[GGA-PBEsol] single Al atom adsorbed at an A-type, square-microfaceted step of Re(0001) (remark: the same calculation in r2SCAN+rVV10 missed its lab check on metal adatoms): adsorption energy at the step foot, relative to the free atom (negative = bound) = -5.183 eV